Calculated properties

* barium metagermanate (BaGeO$_3$) in P2$_1$2$_1$2$_1$, #19: DFT-r2SCAN C$_{11}$ 97.1 GPa, C$_{12}$ 48.6 GPa, C$_{13}$ 33.2 GPa, C$_{22}$ 96.8 GPa, C$_{23}$ 35.4 GPa, C$_{33}$ 80.0 GPa
* RuAl$_2$ in Fddd, #70, electrons: HSE06 + spin-orbit coupling thermoelectric power at 900 K and a carrier density of 1e+18 cm⁻³ 166 μV/K, thermoelectric power at 900 K and a carrier density of 1e+19 cm⁻³ -344 μV/K, thermoelectric power at 900 K and a carrier density of 1e+20 cm⁻³ -399 μV/K, thermoelectric power at 900 K and a carrier density of 1e+21 cm⁻³ -221 μV/K
* KAg2PS4 in I-42m, electrons: HSE06 + spin-orbit coupling peak thermoelectric power factor per relaxation time at 300 K 2.1 ×10¹⁰ W/(m K² s), peak thermoelectric power factor per relaxation time at 600 K 6.0 ×10¹⁰ W/(m K² s), peak thermoelectric power factor per relaxation time at 900 K 16 ×10¹⁰ W/(m K² s)
* FeIr2 in Cmcm: DFT-r2SCAN 1D u$_{rms}$(Fe) at 298 K 0.064 Å, 1D u$_{rms}$(Ir) at 298 K 0.056 Å